First-principles data

r²SCAN gives As-site-doped InAs (F-43m) with 5.6×10²⁰ Sn atoms per cm³ (3.12% of that sublattice) (regular array of uncharged dopant atoms, r2SCAN+rVV10-optimized cell of the undoped host, spin-orbit effects omitted) (remark: the same calculation in HSE06 missed its lab check) a Burstein–Moss shift of the undoped host at the same hole concentration in the rigid-band approximation of 0.396 eV, an optical m* (undoped host, RBA, same hole density p) of 0.473 m_0 and an unscreened plasmon energy of the undoped host at matched hole density in the rigid-band approximation (RBA) of 1.27 eV. r²SCAN gives MgZnO2 (Pmc21) with Hf on 6.25% of the Mg sites (1.3×10²¹ cm⁻³) (ordered alloy, periodic array of neutral dopants, at the undoped r2SCAN lattice, no spin-orbit coupling) (remark: the same calculation in HSE06 missed its lab check) a shift of the absorption onset to higher energy on filling the rigid bands of the undoped host with as many electrons of 1.588 eV, a m*_opt (undoped host, rigid bands, same electron concentration) of 0.601 m_0 and an unscreened plasma energy of the undoped host in the rigid-band approximation at the same electron concentration of 2.46 eV. LAK on r²SCAN geometries gives fluorine-doped Zn2SnO4 (P4122) with F substituting on 1.56% of O sites (7.7×10²⁰ cm⁻³) (ordered neutral dopants, site coordinated by 3 Zn + 1 Sn, undoped-host r2SCAN lattice, point symmetry 1, no SOC) (remark: the same calculation in HSE06 missed its lab check; another form is close in energy, and other methods may prefer it) a shift of the absorption onset to higher energy on filling the rigid bands of the undoped host with as many electrons of 0.942 eV, a m*_opt (undoped host, rigid bands, same electron concentration) of 0.400 m_0 and an unscreened plasma energy of the undoped host in the rigid-band approximation at the same electron concentration of 1.63 eV. HSE06 on r²SCAN geometries predicts that Sb-site-doped InSb (F-43m) with 4.5×10²⁰ Se atoms per cm³ (3.12% of that sublattice) (regular array of uncharged dopant atoms, r2SCAN+rVV10-optimized cell of the undoped host, spin-orbit effects omitted) (remark: this method missed its lab check) has a shift of the absorption onset to higher energy on filling the rigid bands of the undoped host with as many electrons of 1.046 eV, a m*_opt (undoped host, rigid bands, same electron concentration) of 0.177 m_0 and an unscreened plasma energy of the undoped host in the rigid-band approximation at the same electron concentration of 1.87 eV.